We ran HSE06 hybrid DFT on B2SbAs (P3m1) and found that its energy relative to the Cm order with 44% unlike pairs is 10.65 meV/atom. When HfZr$_2$S$_2$Te$_3$Se (P1) is calculated with r2SCAN meta-GGA (remark: doubtful: it includes the strain energy of another functional's geometry), the energy relative to the Cm order with 44% unlike pairs is -3.354 meV/atom. We ran GFN1-xTB (tight binding) on Ga2AlP3 (Cm) (Cm order with 50% unlike pairs) and found that its energy relative to the Cm order with 44% unlike pairs is -1.802 meV/atom. We ran rVV10 on In$_4$Se$_5$S$_3$ (Cm) (52% unlike-species pairs, Cm ordering) and found that its energy relative to the Cm order with 44% unlike pairs is -3.005 meV/atom. When Zn$_2$SSe (Cm) is calculated with Stillinger-Weber (force field), the energy relative to the Cm order with 44% unlike pairs is 0.685 meV/atom.